{"compound": "NaCuI2", "space_group": "R-3m", "method": "r²SCAN", "hole mass (harmonic mean over directions) [m_e]": 1.169}
{"compound": "beta-SiBr4", "system": "under 0.5 GPa", "method": "r²SCAN", "remark": "doubtful", "hole mass (harmonic mean over directions) [m_e]": 2.660}